Computed values

HgS [P63mc], +1.5% biaxial strain in the (0001) plane; WC; min. optical phonon freq. at Γ (imag. as negative) 20.36 cm⁻¹
L12 yttrium trialuminide [Pm-3m, No. 221]; PBE; unit-cell parameter a 4.260 Å; theoretical density 3.648 g cm⁻³; average nearest-neighbor distance ⟨dNN⟩ 3.012 Å; vs measured: YAl3 (phase not stated): density 3.613 g/cm³ (X-ray density)